## Rb2AuI (R3m)
r²SCAN results
remark: doubtful
mean electron mass: 0.39 electron masses

## SrAl2SnO6 (R-3)
PBEsol results
mean electron mass: 0.41 electron masses

## ordered Mg0.2Cd0.2Zn0.6S0.2Se0.8 (Cm)
r²SCAN results
mean electron mass: 0.15 electron masses

## ordered Sr0.25Ca0.75Cl2 (Pm-3m)
rVV10 results
mean electron mass: 0.75 electron masses

## Au2CdGeS3Se (Cm)
r²SCAN results
mean electron mass: 0.37 electron masses

## GaAlSeS (P3m1)
PBEsol+D3(BJ) results
mean electron mass: 0.44 electron masses

## Li2Ag2TiS4 (I-42m)
SG4 results
remark: doubtful
mean electron mass: 0.75 electron masses

## Ba2Cu2HfS5 (C2/m)
r²SCAN results
mean electron mass: 0.48 electron masses

## Al2AsBP2 (I-4m2)
MGGAC results
mean electron mass: 0.37 electron masses

## Cd6S3SeTe2 (P3m1)
HSE06 results
mean electron mass: 0.13 electron masses

## GaNaO4Sn (I-4)
r²SCAN results
mean electron mass: 0.41 electron masses

## BiLaRb2S4 (P2/m)
r²SCAN+SOC results
remark: doubtful
mean electron mass: 0.55 electron masses

## ordered In0.25Ga0.25Al0.5Sb0.75As0.25 (Cm)
r²SCAN results
remark: doubtful: the gap is so narrow that the bands may be inverted
mean electron mass: 0.04 electron masses

## Cu2NaSe4V (P-42m)
TM results
remark: doubtful
mean electron mass: 1.65 electron masses

## CsH2P (Imm2)
SOGGA results
mean electron mass: 0.62 electron masses

## Ba2S3Sr (P-3m1)
r²SCAN results
mean electron mass: 0.44 electron masses

## HgPb3STe3 (Pm)
LDA results
remark: doubtful
mean electron mass: 0.30 electron masses

## ordered Mg0.4Cd0.4Zn0.2Te (R3m)
r²SCAN results
mean electron mass: 0.14 electron masses

## ordered Al1.5Ga0.5S2Te (Cm)
PBEsol results
mean electron mass: 0.34 electron masses

## AgBa2Br5 (C2/c)
r²SCAN results
mean electron mass: 0.39 electron masses

## lithium platinate (C2/m)
r²SCAN+D3(BJ) results
mean electron mass: 1.28 electron masses

## S2TeZn3 (Imm2)
LDA results
mean electron mass: 0.13 electron masses

## Ba2ClLuO3 (P4/nmm)
r²SCAN+rVV10 results
mean electron mass: 0.62 electron masses

## ordered ZnSe0.25Te0.75 (I-42m)
PBEsol results
mean electron mass: 0.09 electron masses